DFT results

* GeSi5N8 (I-4), Al substituting for Si (site 2 of 2), 1 in 10: RPBE calculated largest energy gap near the Fermi level 3.095 eV, calculated energy separation between the highest filled and lowest empty states 0.000 eV